Simulation summary

* HfMn (#227): r2SCAN+rVV10 (remark: doubtful: the cells may be in different spin or electronic states, so their differences needn't come from the stated change) density of states within about 0.4 eV of the Fermi energy 1.100 states/eV per atom
* Ti₄MnCo₅ (#123): r2SCAN meta-GGA formation energy -0.41 eV per atom
* In₃Al₂N₃As₂ (#8), neutral Li interstitial defect (Liᵢ), 30 atoms/cell: HSE06 hybrid DFT density of states within about 0.4 eV of the Fermi energy 0.089 states/eV per atom
* Cs2PbBr4 (C2/m): HISS+SOC me* 0.73 m_e
* TaVN (#156), Nb at the Ta position (Nb_{Ta}), on 1 of 9 sublattice sites: PET-OMat-S (machine-learned potential) ΔE_sub 0.11 eV
* CsBiO₂ (#15), Sb at the Bi position (Sb_{Bi}), on 1 of 8 sublattice sites: GGA-PBEsol ΔE_sub -0.62 eV
* rocksalt KBr (#225): DFT-LDA calculated minimum vertical band gap 3.953 eV; vs experiment: band gap 7.4 eV
* MgNiP (#194), Te at the P position (Te_{P}), on 1 of 8 sublattice sites: AM05 density of states within about 0.4 eV of the Fermi energy 0.452 states/eV per atom